First-principles data

TbZr2Te4 in C2/m, (101) surface
functional: PET-MAD, on structures that it relaxed and DFT didn't
remark: on (101), next to Zr
machine-learned force field (MLFF) energy of side-by-side NH3 dissociation products at MLFF-optimized geometries: 0.51 eV